Computed values

We ran HISS on GdRu3B2 in P6/mmm and found that its electronic density of states near the Fermi level (within about 0.4 eV) is 0.311 states/eV per atom, its degree of spin polarisation around E_F is 20.14 % and its largest single-site spin moment (m_max) is 7.274 μB.